DFT results

SevenNet-0 (machine-learned potential) gives MoW3 (Fm-3m) a mixing energy relative to Mo and W in the Im-3m structure of -25.15 meV atom⁻¹.